Formula  Space group  System  Theory  Result  experiment
FeB-type MnB  Pnma  double counting: fixed, kelvin: 600  r2SCAN+DMFT at 600 K with a fixed double counting, paramagnetic  paramagnet's gap by DMFT 0.0 eV  MnB (Pnma): band gap = 0 eV (a metal, no gap)
LaMnSi2  Cmcm  double counting: fixed, kelvin: 600  r2SCAN+DMFT at 600 K with a fixed double counting, paramagnetic  paramagnet's gap by DMFT 0.0 eV; paramagnet's largest lasting local moment along one axis by DMFT 2.67 μB; largest instantaneous local moment along one axis by DMFT 3.07 μB  -
Al5Fe2Ti  I4/mmm  double counting: fixed, kelvin: 600  r2SCAN+DMFT at 600 K with a fixed double counting, paramagnetic  paramagnet's gap by DMFT 0.0 eV  -
Fe6NbGe6  P6/mmm  double counting: fixed, kelvin: 600  r2SCAN+DMFT at 600 K with a fixed double counting, paramagnetic  paramagnet's gap by DMFT 0.0 eV; paramagnet's largest lasting local moment along one axis by DMFT 1.15 μB  -
Y3FeGe3  C2/m  double counting: fixed, kelvin: 600  r2SCAN+DMFT at 600 K with a fixed double counting, paramagnetic  paramagnet's gap by DMFT 0.0 eV; paramagnet's largest lasting local moment along one axis by DMFT 1.08 μB; largest instantaneous local moment along one axis by DMFT 2.08 μB  -
V2CuTe4  Pm  double counting: fixed, kelvin: 600  r2SCAN+DMFT at 600 K with a fixed double counting, paramagnetic  paramagnet's gap by DMFT 0.0 eV; paramagnet's largest lasting local moment along one axis by DMFT 1.80 μB; largest instantaneous local moment along one axis by DMFT 2.42 μB  -
monoclinic Cr3Te4  -  double counting: fixed, kelvin: 600  r2SCAN+DMFT at 600 K with a fixed double counting, paramagnetic  paramagnet's gap by DMFT 0.0 eV; paramagnet's largest lasting local moment along one axis by DMFT 3.77 μB; largest instantaneous local moment along one axis by DMFT 3.94 μB  -
Mn5B3  I4/mcm  double counting: fixed, kelvin: 600  r2SCAN+DMFT at 600 K with a fixed double counting, paramagnetic  paramagnet's gap by DMFT 0.0 eV  -